Calculated properties

PBE+U predicts that the barium zirconium manganese oxide Ba₄Zr₃MnO₁₂ (space group P4/mmm) has a maximum local spin moment of 3.610 Bohr magnetons.